| Formula | Symmetry | Theory | Remark | Formation energy [eV/atom] |
|---|---|---|---|---|
| Ba2 O6 Pb1 Ti1 | Amm2, orthorhombic | r2SCAN | doubtful: it includes the strain energy of another functional's geometry | -2.7 |